| Crystal | Space group | Functional | Formation energy [eV/atom] |
|---|---|---|---|
| Cd1 Pb1 S1 Te1 | Cm | vdW-DF3-opt2 | -0.45 |